Ba3SnCl2, (010) film, about 10 Å thick (on the ordered crystal's own axes)
functional: DFT (r2SCAN)
density of states within about 0.2 eV of the Fermi level: 0.277 states/eV per atom